With PET-MAD-S 1.6+D3(BJ) (machine-learned potential), we obtain for LiAsBr4 (R-3m) (remark: without LO-TO splitting) a top zone-centre optical mode of 266 cm-1. Calculations on ReO3 (P6322) (+3% biaxial strain in the (0001) plane, other dimensions held) with PBE (remark: without LO-TO splitting) yield a top zone-centre optical mode of 822 cm-1.